## monoclinic LaPtAu (C2/m, #12)
PBE, from the elastic constants results
longitudinal sound speed of a polycrystal: 3.11 km/s
shear sound speed of a polycrystal: 1.27 km/s
Debye temperature from the elastic constants: 150 K

## TaO2Cl (Cmcm)
r²SCAN+rVV10, from the elastic constants results
longitudinal sound speed of a polycrystal: 4.37 km/s
shear sound speed of a polycrystal: 2.57 km/s
Debye temperature from the elastic constants: 269 K

## monoclinic Li4CrN3 (C2/m, #12)
r²SCAN, from the elastic constants results
longitudinal sound speed of a polycrystal: 7.45 km/s
shear sound speed of a polycrystal: 4.19 km/s
Debye temperature from the elastic constants: 639 K

## hexagonal CsCdAs (P63/mmc, #194)
r²SCAN+rVV10, from the elastic constants results
longitudinal sound speed of a polycrystal: 3.26 km/s
shear sound speed of a polycrystal: 1.91 km/s
Debye temperature from the elastic constants: 191 K